First-principles data

Within HSE, monoclinic TlRbK2Cl4 (P2/m) is found to have an energy of formation of -1.8 eV/atom.